DFT results

DFT-r2SCAN predicts that Zr7C2 [P3] has a density of 6.22 g/cm³, an energy relative to the most stable decomposition products of 101 meV/atom, a cohesive energy of the solid of 6.51 eV per atom and a DOS(EF) of 0.92 per eV per atom.
DFT-r2SCAN gives SrFeAsO [Cmc21] a density of 4.74 g/cm³, an energy relative to the most stable decomposition products of 71 meV/atom and a cohesive energy of the solid of 4.52 eV per atom.
r2SCAN+rVV10 gives GaSb3O6 [P21] a density of 5.53 g/cm³, an energy relative to the most stable decomposition products of 73 meV/atom and a cohesive energy of the solid of 4.40 eV per atom.
r2SCAN+U gives Li4Mn8Fe3AlO16 [P-4m2] a density of 3.94 g/cm³ and an energy relative to the most stable decomposition products of 27 meV/atom.
DFT-r2SCAN predicts that Ta2MoFe6 [P63mc] has a density of 10.97 g/cm³, an energy relative to the most stable decomposition products of 50 meV/atom, a cohesive energy of the solid of 5.53 eV per atom and a DOS(EF) of 0.72 per eV per atom.
DFT-r2SCAN predicts that Ca4Ga5As [Pmc21] (ISPIN = 1) has a density of 4.29 g/cm³, a cohesive energy of the solid of 3.32 eV per atom and a DOS(EF) of 0.083 per eV per atom.
DFT-r2SCAN predicts that Ti5W3In2 [Pmmm] has a density of 9.91 g/cm³, an energy relative to the most stable decomposition products of 40 meV/atom, a cohesive energy of the solid of 5.36 eV per atom and a DOS(EF) of 0.74 per eV per atom.
r2SCAN+rVV10 gives Cd4AsPBr2 [I-42m] a density of 5.04 g/cm³, an energy relative to the most stable decomposition products of 55 meV/atom and a cohesive energy of the solid of 2.30 eV per atom.